| crystal | method | remark | bond strength (BDE, 0 K) [eV] |
|---|---|---|---|
| gas-phase dissociation WCp(CO)2(NO) → WCp(CO)(NO) + CO | PBE0-D3(BJ)//ωB97X-D3(BJ) | not checked against measurements; a ground state's spin is unsure | 2.82 |